{"formula": "P6₃/mmc PdTe (10-10) on a P4₂/mnm CrO₂ (110) substrate", "xc": "r2SCAN+rVV10", "separation work [J/m^2]": 0.697, "minimum interfacial distance [Å]": 1.91, "CPD [eV]": -1.08}
{"formula": "Fm-3m BaF₂ (111) on a Pm-3m SrTiO₃ (110) substrate", "xc": "r2SCAN+rVV10", "separation work [J/m^2]": 1.13, "minimum interfacial distance [Å]": 2.05, "interface dipole barrier [eV]": -1.28}
{"formula": "Fddd TiSi₂ (111) on a P4₂/mnm MgSb₂O₆ (100) substrate", "xc": "r2SCAN+rVV10", "minimum interfacial distance [Å]": 1.63, "interface dipole barrier [eV]": -1.46}
{"formula": "Fm-3m Ca (111) on a P6₃/mmc NbSe₂ (0001) substrate", "xc": "r2SCAN+rVV10", "separation work [J/m^2]": 2.35, "minimum interfacial distance [Å]": 2.80, "CPD [eV]": -2.66}
{"formula": "SiGe (Ge content 18.75%)/Ge heterojunction, (001) orientation, at the in-plane lattice constant of Si₀.₇₅Ge₀.₂₅", "xc": "HSE06 + SOC", "conduction band offset E_c(second layer) − E_c(first layer) [eV]": 0.404, "valence band offset E_v(first layer) − E_v(second layer) [eV]": -0.827, "theoretical energy gap of the first layer [eV]": 1.01, "theoretical energy gap of the second layer [eV]": 0.583}
{"formula": "R-3c Al₂O₃ (0001) on a R3m MoS₂ (0001) substrate", "xc": "r2SCAN+rVV10", "separation work [J/m^2]": 0.433, "minimum interfacial distance [Å]": 2.78, "interface dipole barrier [eV]": 0.664}
{"formula": "Au contact to GaP (001)", "xc": "r²SCAN", "interface energy E_int [J/m^2]": 0.661}
{"formula": "Pm-3m Ti₃InN (100) contact on Pm-3m BaZrO₃ (100)", "xc": "r2SCAN+rVV10 with HSE06 band edges", "remark": "this method failed a lab check: a barrier's change between two metals on one substrate", "Schottky barrier to the conduction band [eV]": 0.765, "Schottky barrier to the valence band [eV]": 3.91}
{"formula": "BaTl deposited on amorphous HfO₂", "xc": "r2SCAN with HSE06 band edges", "remark": "a learned potential made the glass; doubtful", "Schottky barrier to the valence band [eV]": 4.61}
{"formula": "P6/mmm ScB₂ (0001) contact on 4H SiC (0001)B, fit 3", "xc": "r2SCAN+rVV10 with HSE06 band edges", "remark": "this method failed a lab check: a barrier's change between two metals on one substrate", "Schottky barrier to the conduction band [eV]": 0.817, "Schottky barrier to the valence band [eV]": 2.32}
{"formula": "Fm-3m NaBr (110) on top of I-42d ZnSnAs₂ (110), fit 2", "xc": "r2SCAN+rVV10 with HSE06 band edges", "valence band offset E_v(film) − E_v(substrate) [eV]": -2.76, "conduction band offset E_c(film) − E_c(substrate) [eV]": 1.93}
{"formula": "F-43m InP (110) on an Ia-3 Dy₂O₃ (110) substrate", "xc": "r2SCAN+rVV10", "separation work [J/m^2]": 0.747, "minimum interfacial distance [Å]": 2.17, "interface dipole barrier [eV]": 1.74}